{"formula": "Y_Hf–V_O pair at the 180° domain wall lying in the (010) plane of the polar o-phase (Pca2₁) of Hf0.5Zr0.5O2", "case": "Pbca-like DW, reversed tetragonal mode, in-register polar layers, c-layered cations, q = +1, pair at nonpolar parent positions (0, 0, 0) and (0.25, -0.25, 0.25), O site (CN = 3), A_DW = 53 Å² per pair, DW motion via the through-cation-plane O path", "xc": "HSE06 on r²SCAN+rVV10 geometries", "remark": "not checked against measurements; uncorrected for its images' field, which can attract the wall", "barrier for the wall to step through the defect (easier direction) [eV]": 1.004, "barrier for the wall to step through the defect (harder direction) [eV]": 1.095, "highest overall climb for the wall to pass the defect (easier direction) [eV]": 1.071, "highest overall climb for the wall to pass the defect (harder direction) [eV]": 1.095}
{"formula": "SiH(OH)2-SiH3 + HO2⁻ reaction in water (Si–Si bond oxidation, silicon cluster model)", "case": "multistep oxidation in 1 M etchant with 3 extra explicit solvent waters", "xc": "ωB97M-V/C-PCM//B3LYP-D4", "remark": "this method missed its lab check", "Gibbs energy of the reactant complex relative to the separated reactants (25 °C) [kJ/mol]": -19.3, "Gibbs energy of the first transition state relative to the separated reactants (Si-O forms, 25 °C) [kJ/mol]": 6.7, "Gibbs energy of the intermediate relative to the separated reactants (adduct, 25 °C) [kJ/mol]": -12.1, "Gibbs energy of the second transition state relative to the separated reactants (Si-O forms, Si-Si breaks, O-O breaks and H transfer, 25 °C) [kJ/mol]": 3.7, "Gibbs energy of the product complex relative to the separated reactants (25 °C) [kJ/mol]": -564.6}
{"formula": "single P adatom supported on a MoS2 monolayer sheet", "xc": "transition-state theory on rev-vdW-DF2 with r²SCAN+rVV10's prefactor", "remark": "the same calculation in r2SCAN+rVV10 missed its lab check on barriers", "rate per path of hopping in the easiest direction (25 °C) [s⁻¹]": 6200, "rate per path of hopping in the easiest direction (100 °C) [s⁻¹]": 260000, "rate per path of hopping in the easiest direction (250 °C) [s⁻¹]": 1.9e+07, "rate per path of hopping in the easiest direction (400 °C) [s⁻¹]": 2e+08}
{"formula": "pre-reactive complex in the gas-phase insertion reaction of Al(CH3)2Cl with SiH2 to give Al(SiH2Cl)(CH3)2", "case": "multiplicity = 1", "xc": "r²SCAN-D4//ωB97X-D3(BJ)", "remark": "not checked against measurements", "enthalpy at 298 K relative to the separated reactants [kJ/mol]": -146.6}
{"formula": "aqueous oxidation of the Si-Si bond of SiH3-SiH3 (a cluster model of silicon) by H2O2 with NH3", "case": "3 additional explicit water molecules, 1 M preassociated etchant, stepwise oxidation", "xc": "LC-ωPBE-D3(BJ)/SMD//B3LYP-D4", "remark": "this method missed its lab check", "Gibbs energy barrier at 25 °C (largest rise from the reactants or any minimum reached first) [kJ/mol]": 108.8, "log10 of the Eyring rate per bond in s⁻¹ (25 °C, 1 mol/L of preassociated etchant)": -6.3}
{"formula": "Al(CH3)3 on Si(110) with every top-layer Si atom capped by one H", "case": "0.80 intact molecules per nm²", "xc": "ωB97M-V//r²SCAN+rVV10", "remark": "not checked against measurements; counts from the monomer, though the vapour can be largely dimers", "adsorption energy (negative if bound) [eV]": -0.50}
{"formula": "boron monophosphide", "sg": "F-43m", "case": "S substituting for P at the (111) coherent twin boundary, rotation twin, charge state +1, relative to the same bulk site on the lower-energy side of the polar boundary", "xc": "r²SCAN (VASP)", "remark": "not checked against measurements; uncertain by about 0.005 eV from the potential step across the fault", "site energy (1.0 Å from the fault's middle towards the cation face, in hexagonal stacking) [eV]": 0.050, "site energy (1.6 Å from the fault's middle towards the anion face, in cubic stacking) [eV]": 0.019, "site energy (3.6 Å from the fault's middle towards the cation face, in cubic stacking) [eV]": 0.057, "site energy (4.3 Å from the fault's middle towards the anion face, in cubic stacking) [eV]": -0.003, "site energy (6.9 Å from the fault's middle towards the anion face, in cubic stacking) [eV]": -0.001}
{"formula": "C dangling bond (backed by three Si, a C adatom over a second-layer C) near the interface of SiO2 on the polar faces of 4H-SiC", "case": "0.4 Å into a-SiO2 from interface 1 (a-SiO2 on Si-face (0001) 4H-SiC)", "xc": "HSE06 hybrid DFT", "remark": "one site in one model; one charge is only metastable; this method missed its lab check", "transition level above valence band of 4H-SiC (0/-1) [eV]": 3.26}
{"formula": "diamond-cubic germanium", "case": "P_Ge–B_Ge center, ground-state structure at each charge state q", "xc": "r2SCAN meta-GGA", "lowest principal value of the elastic dipole (positive if it expands the crystal) (charge 0) [eV]": -12.7, "middle principal value of the elastic dipole (positive if it expands the crystal) (charge 0) [eV]": -12.1, "highest principal value of the elastic dipole (positive if it expands the crystal) (charge 0) [eV]": -12.1}
{"formula": "carborundum", "sg": "P6_3mc", "case": "N_C at a triple Shockley stacking fault (3SSF) of type (5,3) on (0001), 4H polytype, Zhdanov notation read towards the Si face, charge state +1", "xc": "PBEsol on rescaled r²SCAN geometries (VASP)", "remark": "not checked against measurements; uncertain by about 0.01 eV from the potential step across the fault", "segregation energy (on the site nearest the fault plane, negative if bound, from the bulk's hexagonal site, from the side of the polar fault on which the guest's energy is lower) [eV]": 0.236, "segregation energy (on the lowest site near the fault, negative if bound, from the bulk's hexagonal site, from the side of the polar fault on which the guest's energy is lower) [eV]": 0.087}
{"formula": "wolfram", "sg": "Pm-3n", "case": "point defect Cu_W, most favorable crystallographically distinct site", "xc": "r2SCAN meta-GGA", "remark": "not checked against measurements", "solution energy (against bulk Cu) [eV]": 1.23}
{"formula": "HI adsorbed on Al-terminated RuAl(100)", "xc": "rev-vdW-DF2", "zero-point energy change on adsorption [eV]": 0.02, "net Bader charge on the adsorbate [e]": -0.15, "work function change on adsorption (one adsorbate per 1.07 nm²) [eV]": -0.02, "highest harmonic wavenumber of the adsorbate [cm-1]": 1857}